Relaxed structures from a DFT study of the gas-phase protolysis In(CH3)2(NH2) + NH3 → In(CH3)(NH2)2 + CH4

They can include metastable forms and fragments. Learned potentials proposed many of the starting structures.

A free molecule (2 C, 8 H, 1 In and 1 N atoms, singlet), relaxed in ωB97X-D3(BJ):
12
pbc="F F F"
In 0.012 -0.052 0.026
C -2.056 0.265 -0.42
H -2.203 1.044 -1.181
H -2.593 0.569 0.493
H -2.513 -0.67 -0.78
C 1.761 1.066 -0.49
H 2.111 1.636 0.385
H 2.572 0.384 -0.791
H 1.574 1.774 -1.31
N 0.376 -1.699 1.139
H -0.333 -2.329 1.478
H 1.29 -1.988 1.45

The reactants' complex (2 C, 11 H, 1 In and 2 N atoms, singlet), relaxed in ωB97X-D3(BJ):
16
pbc="F F F"
In 0.016 -0.409 -0.155
C -2.009 -0.609 -0.859
H -2.233 0.118 -1.656
H -2.725 -0.45 -0.037
H -2.189 -1.616 -1.267
C 1.824 -0.29 -1.317
H 2.678 -0.004 -0.682
H 2.063 -1.261 -1.779
H 1.734 0.45 -2.128
N 0.299 -0.955 1.844
H -0.428 -1.533 2.25
H 1.179 -1.412 2.056
N -0.058 1.798 0.763
H -0.937 2.302 0.735
H 0.092 1.432 1.704
H 0.693 2.438 0.529
